rev-vdW-DF2 gives HCOOH(ads) → CHOH(ads) + O(ads) on Ir(211) at a CO precoverage of 9.1 nm⁻² (supercell area of 1.09 nm²) (remark: the barrier may be too high, as the path starts above the reactants' lowest state) an O-C separation at the saddle point for the dissociating bond of 1.98 Å, an imaginary frequency of the transition state (magnitude, rigid slab) of 213 1/cm, a net atomic Bader charges summed over the adsorbate in the transition state of -0.53 e and a ΔE_ZPE‡ for the forward reaction of -0.08 eV. rev-vdW-DF2 predicts that HCOOH(ads) → CHOH(ads) + O(ads) on Mo(110) at a N(CH₃)₂ precoverage of 2.7 nm⁻² (supercell area of 1.12 nm²) (remark: the barrier may be too high, as the path starts above the reactants' lowest state) has an O-C separation at the saddle point for the dissociating bond of 1.79 Å, an imaginary frequency of the transition state (magnitude, rigid slab) of 233 1/cm, a net atomic Bader charges summed over the adsorbate in the transition state of -1.05 e and a ΔE_ZPE‡ for the forward reaction of -0.04 eV. rev-vdW-DF2 predicts that HCOOH(a) → CHOH(a) + O(a) on Ru(101̄5) precovered with 2.2 trimethylenemethane/nm² (1.35 nm² cell, tmm: trimethylenemethane) (remark: the layer has a lower arrangement that the search missed; counts from the reactant's rearranged layer; the search may have missed a lower arrangement of the layer) has an O-C separation at the saddle point for the dissociating bond of 1.92 Å, an imaginary frequency of the transition state (magnitude, rigid slab) of 391 1/cm, a net atomic Bader charges summed over the adsorbate in the transition state of -0.79 e and a ΔE_ZPE‡ for the forward reaction of -0.03 eV.